First-principles data

* Ti₂CN [P4/mmm]: r2SCAN average second-order on-site IFC of Ti atoms 242 N/m, average second-order on-site IFC of C atoms 266 N/m, average second-order on-site IFC of N atoms 230 N/m
* SrC2-II [C2/c], holes: r2SCAN + spin-orbit coupling S at carrier concentration 1e+18 cm⁻³ and T = 300 K 747 μV/K, S at carrier concentration 1e+19 cm⁻³ and T = 300 K 549 μV/K, S at carrier concentration 1e+20 cm⁻³ and T = 300 K 352 μV/K, S at carrier concentration 1e+21 cm⁻³ and T = 300 K 169 μV/K
* NdCrO3 [Pnma]: r2SCAN+U ΔE_f -3.2 eV per atom
* CsMgI3 [P63/mmc], electrons: r2SCAN + spin-orbit coupling S at carrier concentration 1e+18 cm⁻³ and T = 900 K -617 μV/K, S at carrier concentration 1e+19 cm⁻³ and T = 900 K -420 μV/K, S at carrier concentration 1e+20 cm⁻³ and T = 900 K -230 μV/K, S at carrier concentration 1e+21 cm⁻³ and T = 900 K -84 μV/K